Simulation summary

compound  space group  system  method  V/N [A^3/atom]
Fe₅RuPd₄  Cmmm  (100) plane strained biaxially by -1%  DFT (PBEsol)  12.8
C54 RuAl₂  -  +1.2% [010] uniaxial strain  AM05  13.8